Calculated properties

When the (101) surface of Sc2Co [I4/mcm] (4.2 Å film) is calculated with DFT-r2SCAN (remark: doubtful: it includes the strain energy of another functional's geometry), the surface energy is 1.34 J/m2.

When a MgTaN2(110) slab [P4/mmm, tetragonal] (10.9 Å thin film) is calculated with DFT (LDA), the density of states within about 0.2 eV of the Fermi level is 0.176 states/eV per atom.

We ran DFT-PBE on a CdHfAs2O8(100) slab [I-4m2, tetragonal] (10.3 Å thin film) and found that its calculated band gap is 2.57 eV.

When a Hg2MgSTe2(100) slab [Imm2, orthorhombic] (8.9 Å thin film) is calculated with DFT-PBEsol, the electron affinity is 4.69 eV.

When a neutral N vacancy (next to 3 Nb and 3 Ta) in TaNbN2 [P-3m1, trigonal] (32-atom cell, chemical potentials of the pure elements) is calculated with DFT-PBEsol, the formation energy is 3.22 eV.

We ran DFT-r2SCAN on a La-on-Sr substitution in SrPd2Ge2 [I4/mmm, tetragonal] (substitution level 1/5) and found that its lattice constant a is 4.403 Å, its lattice constant c is 10.23 Å, its mean distance from the doped site to its 18 nearest neighbours is 3.414 Å and its change in volume per atom is -0.495 %.

When Si4GeC3 [Cm, monoclinic] is calculated with DFT-PBEsol, the mean distance from Ge to its 4 nearest neighbours is 2.236 Å and the mean distance from C to its 4 nearest neighbours is 1.953 Å.

We ran DFT-PBE on a slab model of the (100) surface of IrCoGeSi (film thickness ~14 Å, plane indexed on the ordered lattice, Pd replacing the outermost Ge atoms) and found that its density of states within about 0.2 eV of the Fermi level is 0.573 states/eV per atom, its spin polarisation near the Fermi level is -30.90 % and its largest spin moment on one atom is 1.140 μB.

We ran DFT-PBEsol on Y3ScPt4Bi4 [P-43m] and found that its transverse speed of sound in a polycrystal is 2.043 km/s and its elastic Debye temperature is 235.6 K.

When GaAl3N3P [P3m1, trigonal] is calculated with DFT-PBE, the bulk modulus is 141 GPa.

When a sheet of 2H-SnS2 [P-3m1] (4 layers) is calculated with revPBE+D3(BJ), the cleavage energy is 0.61 J/m2.

We ran HSE03 on In3AlGa4As8 [Pm, monoclinic] and found that its calculated band gap is 1.07 eV.